Calculated properties

MgLaCuZn in F-43m by HSE (remark: doubtful: it includes the strain energy of another functional's geometry) -> enthalpy of formation -0.3 eV atom⁻¹
Na2AgCl3 (sodium silver chloride) in Immm, (010) face, film thickness 11.1 Å by GGA-PBEsol -> valence band maximum below the vacuum level 5.5 eV
PdAg3 in P63/mmc, (0001) surface, 11.6 Å film by HSE (remark: doubtful: it includes the strain energy of another functional's geometry) -> surface energy γ 0.9 J m⁻²
In3Ga3Al2N8 in Pm by r²SCAN -> unit cell dimension a 5.730 Å, lattice parameter b 3.285 Å, cell length c 10.72 Å
Cs6Na2Pb7Sb (cesium sodium lead antimonide) in Cm, intermediate pair configuration by HSE -> calculated largest E_g near the Fermi energy 0.498 eV, calculated E_LUMO − E_HOMO 0.498 eV
HfSnPtS6 (hafnium tin platinum sulfide) in P312, two-dimensional crystal, 1 ML by r2SCAN+rVV10 -> enthalpy of formation -0.9 eV atom⁻¹
infinite-layer LaNiO2, Rh atom occupying a Ni lattice site, site fraction 1/8 by GGA-PBEsol (remark: doubtful) -> electronic density of states near the Fermi level (within about 0.4 eV) 0.237 states/eV per atom, spin polarization near the Fermi level -9.64 %, total magnetic moment per cell 1.085 Bohr magnetons, largest on-site spin moment 0.663 Bohr magnetons
ordered InTe0.5Se0.5 in R-3m, S atom occupying a Se lattice site, site fraction 1/7 by GGA-PBEsol -> energy of substitution 0.1 eV
Cu6Al in R-3m, (11-20) surface, 5.2 Å film by r²SCAN (remark: doubtful) -> WF 4.3 eV
Mg-Ti compound MgTi in P4/nmm, (101) face, film thickness 8.2 Å by r2SCAN+rVV10 -> surface energy γ 1.6 J m⁻²
Sn2Ge2SSe7 in Pm, Al substituting for Ge (next to 2 S and 4 Se), 1 in 4 by vdW-DF2 -> energy of substitution -1.8 eV
Pt-Ni-Cu-Al compound Pt2NiCuAl6 in P3m1, neutral Al vacancy (next to 3 Cu and 3 Pt), 30-atom host supercell, chemical potentials taken from the elemental phases by GGA-PBEsol -> E_f 1.8 eV
niobium dioxide in Cmcm by HSE -> calculated energy gap 0.0 eV [measured: NbO2 (I41/a): band gap = 0.88 eV]
Ba3SrNb2O9 (barium strontium niobium oxide) in P-3m1, As atom occupying an O lattice site (6-fold site), site fraction 1/18 by r²SCAN -> cell length c 7.545 Å, mean distance between the dopant and its 2 nearest neighbours 2.633 Å, volumetric strain based on volume per atom 4.038 %
(001) ordered Ge0.2Si0.8 surface in I41/amd, H-passivated thin film, t = 6.8 Å by HSE06+BSE -> lowest direct exciton binding energy 0.549 eV
Ta2Se (tantalum selenide) in P4/nmm, N atom occupying a Se lattice site, site fraction 1/8 by mBEEF -> electronic density of states near the Fermi level (within about 0.4 eV) 0.482 states/eV per atom